Simulation summary

| crystal | symmetry | case | functional | remark | lattice thermal conductivity at 300 K (1e21 defects/cm³) [W/(m K)] |
|---|---|---|---|---|---|
| 3C-SiC | F-43m | Ca on C's site, charge +3, 1 unpaired electron, Ca relaxed off the site, no free-carrier scattering | HSE06 (partly with r2SCAN force constants) + T-matrix and Boltzmann transport | the same calculation in r2SCAN missed its lab check on dopants that give free carriers; the defect's scattering is probably a little low; leaves out scattering by the defect's spin or reorientation; may not be converged in the phonon mesh; rough, as it's largely extrapolated to long waves; from a small supercell, whose images affect the defect strongly | 51.9 |